Computed values

band alignment in G0W0 (on r2SCAN's bands) gives the (1$\bar{1}$0) surface of triclinic V$_2$Mo$_2$O$_{11}$ (P$\bar{1}$, No. 2) a depth of the G0W0 conduction band minimum below the vacuum level at the most stable surface of 6.12 eV.